Calculated properties

With r2SCAN, we obtain for rhombohedral Ca₃AgZn₈ in R3m a colour CIELAB (L*) of 86, a colour CIELAB (a*) of 1, a colour CIELAB (b*) of -1 and a colour CIELAB (C*) of 1.
With HSE06, we obtain for AlCm3S6 in Cmc21 a computed band gap of 3.08 eV.
Calculations on NH4CH2O2N in Ibam with r2SCAN+rVV10 (remark: elastically unstable) yield an elastic constant (C44) of 2.2 GPa, an elastic constant (C55) of -1.0 GPa and an elastic constant (C66) of 27.1 GPa.
Calculations on HfNbSi in P4/nmm with r2SCAN yield a mean Bader charge (Hf) of 1.36 e, a mean Bader charge (Nb) of 0.44 e and a mean Bader charge (Si) of -1.80 e.
With r2SCAN, we obtain for Ni4PdIn in F-43m a net magnetic moment of 0.28 μB per atom.
With r2SCAN, we obtain for tetragonal Pd₄Ag₃Al in I4/mmm a states at the Fermi level per eV per atom of its element (Pd 4d) of 0.17, a states at the Fermi level per eV per atom of its element (Ag 4d) of 0.063 and a states at the Fermi level per eV per atom of its element (Al 3p) of 0.35.
Calculations on tetragonal Cr₂NiB₂ in P4/mbm with r2SCAN yield a volume of 9.0 Å³ per atom.
With r2SCAN+rVV10, we obtain for orthorhombic CsCuPuTe₃ in Cmcm a mean Bader basin volume (Cs) of 38.5 Å³, a mean Bader basin volume (Cu) of 16.5 Å³, a mean Bader basin volume (Pu) of 21.5 Å³ and a mean Bader basin volume (Te) of 43.8 Å³.